At the DFT (r2SCAN) level, an O interstitial adjacent to an interstitial H atom in α-quartz silica in P3₂21, No. 154 (defect charge of +1) (remark: such values missed their lab check) shows an initial-state O 1s ΔBE referenced to the defect-free host (1 atom, distance to defect center 3.0 Å, algebraic minimum over 2 nonequivalent sites at that distance) of 0.63 eV, an initial-state O 1s core-level binding energy shift relative to the pristine crystal for an atom 3.0 Å from the defect center (higher value of 2 inequivalent site types at that distance) of 0.93 eV, an initial-state O 1s ΔBE referenced to the defect-free host (1 atom, distance to defect center 3.1 Å, algebraic minimum over 2 nonequivalent sites at that distance) of 0.62 eV, an initial-state O 1s core-level binding energy shift relative to the pristine crystal for an atom 3.1 Å from the defect center (higher value of 2 inequivalent site types at that distance) of 1.25 eV and a defect-induced change in the 1s binding energy of one oxygen atom 4.0 Å from the center of the defect (initial-state model, relative to the perfect crystal) of 1.29 eV.
According to DFT (r2SCAN), an O interstitial in rutile tin dioxide (defect charge of 0) (remark: such values missed their lab check) has a defect-induced change in the 1s binding energy of one oxygen atom 0.0 Å from the center of the defect (initial-state model, relative to the perfect crystal) of 1.37 eV, a defect-induced change in the 1s binding energy of one oxygen atom 1.5 Å from the center of the defect (initial-state model, relative to the perfect crystal) of 1.39 eV, a defect-induced change in the 1s binding energy of one oxygen atom 2.5 Å from the center of the defect (initial-state model, relative to the perfect crystal) of -0.12 eV, a defect-induced change in the 1s binding energy of one oxygen atom 2.6 Å from the center of the defect (initial-state model, relative to the perfect crystal) of -0.16 eV, an initial-state O 1s ΔBE referenced to the defect-free host (1 atom, distance to defect center 2.8 Å, algebraic minimum over 2 nonequivalent sites at that distance) of -0.06 eV and an initial-state O 1s core-level binding energy shift relative to the pristine crystal for an atom 2.8 Å from the defect center (higher value of 2 inequivalent site types at that distance) of 0.23 eV.
At the DFT (r2SCAN) level, an O interstitial adjacent to an O interstitial in InGaZnO₄ (IGZO) in P2/m, No. 10 (Ga and Zn in ordered rows, defect charge -2, O site: O–Ga 1.89–1.90 Å (×2), O–Zn 1.99–2.34 Å (×2)) (remark: such values missed their lab check) shows an initial-state O 1s ΔBE referenced to the defect-free host (1 atom, distance to defect center 1.3 Å, algebraic minimum over 2 nonequivalent sites at that distance) of -2.64 eV, an initial-state O 1s core-level binding energy shift relative to the pristine crystal for an atom 1.3 Å from the defect center (higher value of 2 inequivalent site types at that distance) of 0.59 eV, a defect-induced change in the 1s binding energy of one oxygen atom 1.7 Å from the center of the defect (initial-state model, relative to the perfect crystal) of 0.12 eV, a defect-induced change in the 1s binding energy of one oxygen atom 2.6 Å from the center of the defect (initial-state model, relative to the perfect crystal) of -0.63 eV, a defect-induced change in the 1s binding energy of one oxygen atom 2.7 Å from the center of the defect (initial-state model, relative to the perfect crystal) of -1.13 eV and a defect-induced change in the 1s binding energy of one oxygen atom 2.9 Å from the center of the defect (initial-state model, relative to the perfect crystal) of -0.97 eV.
At the DFT (r2SCAN) level, an interstitial H atom adjacent to a substitutional N impurity at the O site in periclase (magnesium oxide) (defect charge of 0) (remark: such values missed their lab check) shows an initial-state contribution to the O 1s XPS binding-energy shift from the pristine crystal, averaged over 3 atoms 2.6 Å from the defect centre of 0.01 eV, a defect-induced change in the 1s binding energy of one oxygen atom 3.1 Å from the center of the defect (initial-state model, relative to the perfect crystal) of -0.02 eV, an initial-state contribution to the O 1s XPS binding-energy shift from the pristine crystal, averaged over 3 atoms 3.4 Å from the defect centre of -0.05 eV and an initial-state contribution to the O 1s XPS binding-energy shift from the pristine crystal, averaged over 3 atoms 4.0 Å from the defect centre of 0.08 eV.